Relaxed structures from a DFT study of the ligand transfer F* + Ga(CH3)3 → CH3* + GaF(CH3)2, which hands CH3 to a top In atom (originally bonded to 6 F) on InF3(01-12)

They can include metastable forms and reference structures, such as a clean host or a free molecule. Learned potentials proposed many of the starting structures, and made any amorphous part.

A slab (CF71H3In24), relaxed in r2SCAN+rVV10 with the first 24 atoms held:
99
Lattice="11.4597 0 0 5.7299 10.2496 0 0 0 27.5" pbc="T T F"
F 4.925 1.24 6.003
F 10.655 1.24 6.003
F 7.801 6.435 6
F 13.531 6.436 6
F 10.554 8.828 6.565
F 16.284 8.828 6.565
F 7.689 9.105 6.56
F 13.419 9.105 6.56
F 5.389 3.709 6.727
F 11.118 3.709 6.727
F 2.524 3.971 6.723
F 8.254 3.971 6.723
In 0.406 0.037 7.272
In 6.136 0.037 7.272
F 1.966 1.437 7.312
F 7.696 1.437 7.312
In 3.796 2.465 7.317
In 9.526 2.465 7.317
In 6.662 5.218 7.319
In 12.392 5.218 7.319
F 4.825 6.239 7.313
F 10.555 6.239 7.314
In 9 7.645 7.278
In 14.73 7.645 7.277
F 4.715 0.985 8.476
F 10.474 1.014 8.492
F 7.542 6.747 8.454
F 13.291 6.718 8.459
F 9.618 8.437 9.094
F 15.378 8.356 9.125
F 12.462 9.564 9.126
F 3.716 3.326 9.206
F 9.427 3.324 9.2
F 6.603 4.325 9.193
F 12.375 4.275 9.172
F 6.765 9.634 9.175
F 11.563 6.715 10.426
F 3.005 0.847 10.643
F 8.726 0.829 10.626
F 8.758 5.896 10.558
F 14.521 5.884 10.599
F 5.861 6.775 10.565
F 5.952 1.727 10.675
F 11.687 1.716 10.822
In 9.799 7.616 10.983
In 4.093 2.545 11.106
In 9.81 2.531 11.095
In 6.931 5.093 11.121
In 12.674 5.083 11.083
In 15.512 7.633 11.092
In 12.647 10.206 11.11
In 6.961 10.199 11.214
F 13.619 8.406 11.401
F 10.811 4.29 11.507
F 5.098 4.28 11.599
F 8.02 8.459 11.602
F 10.88 9.256 11.647
F 16.598 9.318 11.613
F 2.326 3.449 11.707
F 8.037 3.438 11.658
F 10.167 6.73 12.845
F 4.356 1.791 13.025
F 7.285 5.905 13.031
F 12.947 5.896 13.002
F 4.352 6.772 12.975
F 7.047 0.613 13.084
F 9.886 1.867 13.078
F 1.551 0.536 13.203
F 11.971 3.498 13.68
F 14.714 9.106 13.651
F 6.4 3.49 13.768
F 9.311 9.198 14.191
F 6.026 8.73 14.5
F 3.489 4.053 14.669
In 10.269 7.523 14.703
In 13.055 4.866 14.821
In 15.756 7.705 14.832
In 4.919 2.519 14.889
In 10.523 2.625 14.913
In 7.201 5.051 14.919
F 12.015 8.618 14.947
In 13.463 10.169 14.923
F 9.093 4.144 14.961
In 7.578 10.115 15.18
F 11.39 6.032 15.458
F 14.2 6.458 15.494
F 8.523 6.656 15.461
F 11.565 1.029 15.578
F 3.271 1.53 15.592
F 8.857 1.528 15.588
F 5.652 6.292 15.556
F 6.117 0.993 15.66
F 11.958 3.655 16.161
F 6.096 3.768 16.199
F 14.727 9.007 16.163
C 7.913 9.293 17.132
H 7.466 8.306 17.217
H 8.981 9.248 17.347
H 7.447 9.979 17.839
